Calculated properties

H/Si(111) at a coverage of one H on every top-layer Si atom, etch step (*Si)3Si• + CH3Cl(g) → (*Si)3SiCl + CH3(g) (the dangling bond taking Cl from CH3Cl), periodic slab with a lateral area of 1.15 nm²
functional: r²SCAN+rVV10
remark: its k-points omit Γ, so the gap may be too wide
highest occupied orbital energy of the initial slab on the absolute vacuum scale: -5.06 eV
slab LUMO energy vs. vacuum before the reaction step: -3.96 eV
slab HOMO energy vs. vacuum after reaction, with any gas-phase product removed: -5.25 eV